{"compound": "HfO2:Ti,Sc with a 3-fold VO beside both dopants (Δμ(O) = −1.6 eV)", "method": "VASP (HSE06 single points, Freysoldt)", "remark": "Fermi level 2 eV below the conduction edge", "defect formation energy [eV]": 2.69}